Simulation summary

amorphous InGaZnO4, reaction Zn-O + CH3OH → Zn-OCH3 + H-O of one molecule with one Zn-O bond, at one 1.97 Å bond picked for a low transition state, with the attacked Zn bonded to 4 O, and the leaving O to 2 Zn and 2 In at angles of 84°, 113° and 166° to the bond, at the transition state; r2SCAN+rVV10 (remark: a learned potential made the glass; other bonds change too; the highest of 2 saddles; a higher saddle may lie on the way); Bader effective charge of the Zn being attacked 1.31 e; QTAIM charge of the leaving O atom -1.30 e; partial charge (Bader) on the molecule's O -1.24 e; net atomic charge of the transferred H from Bader analysis 0.66 e